Computed values

At the r²SCAN on HSE06 geometries level, a chromium atom occupying a silicon lattice site in beta-Si3N4 (charge +1, spin 1/2, about Cs symmetry, nucleus: N with 3 Si at 1.72 to 1.74 Å, 3.38 Å from the atom with the most spin, mean of 2 alike) shows a quadrupole coupling eQVzz/h of ¹⁴N of -2.10 MHz and a net spin on the atom (in its Voronoi cell) of -0.011 electrons.

According to r²SCAN on HSE06 geometries, a nitrogen-on-gallium antisite in GaN (charge +3, spin 1/2, about Cs symmetry, nucleus: N with 3 Ga at 1.92 to 1.95 Å, with the most spin) has a quadrupole coupling eQVzz/h of ¹⁴N of 4.25 MHz and a net spin on the atom (in its Voronoi cell) of 0.833 electrons.

According to r²SCAN on HSE06 geometries, Si on Al's site in wurtzite AlN (P63mc) (charge 0, spin 1/2, about Cs symmetry, nucleus: N with 4 Al at 1.87 to 1.88 Å, 3.52 Å from the atom with the most spin) (remark: this charge is never the stable one) has a quadrupole coupling eQVzz/h of ¹⁴N of -0.18 MHz and a net spin on the atom (in its Voronoi cell) of 0.040 electrons.

At the r²SCAN on HSE06 geometries level, N on O's site next to a vacancy of O in Si2N2O (Cmc21) (charge 0, spin 1/2, about Cs symmetry, nucleus: N with 2 Si at 1.69 Å, part of the defect and with the most spin) shows a quadrupole coupling eQVzz/h of ¹⁴N of 5.07 MHz and a net spin on the atom (in its Voronoi cell) of 0.782 electrons.